First-principles data

FeNiSb$_6$ (C2/m), neutral V$_\text{Sb}$ (site 4 of 4), 32-atom host supercell; PBEsol; calculated E$_{gap}$ (HOMO-LUMO): 0.000 eV
LiInSe$_2$ (I4$_1$/amd), Sb$_\text{Se}$, 1 in every 16 substituted; PBEsol; calculated E$_{gap}$ (HOMO-LUMO): 0.000 eV
Hg3As2Cl2 (P-1), S substituting for As, 1 in 10; LDA; calculated E$_{gap}$ (HOMO-LUMO): 0.000 eV
InGa$_3$Al$_4$Se$_8$ (P3m1), neutral Ga$_\text{Se}$ (site 5 of 8), 48-atom host supercell; rVV10 (remark: doubtful: the moment doesn't fit the electron count, so bands are partly filled on this k-mesh); calculated E$_{gap}$ (HOMO-LUMO): 0.000 eV